KLiMgTe2 (space group I-4m2) was studied in r²SCAN, where its modulus of elasticity in shear equals 7 GPa and its tensile modulus equals 20 GPa. Within r²SCAN, hausmannite (manganomanganic oxide) is found to have a calculated direct band gap of 1.18 eV. Mg3TeSe2 (space group Imm2) was studied in HSEsol, where its calculated direct band gap equals 2.93 eV, its ρ_calc equals 3.53 g/cm³ and its energy relative to competing phases equals 31 meV/atom. Within GGA-PBE, ZnI3Br (space group Fddd) is found to have a calculated direct band gap of 2.01 eV.